DFT results

GFN1-xTB (tight binding) gives BeSe2 (space group Pnnm) (at 2 GPa) a volume per atom of 16.8 Å3/atom.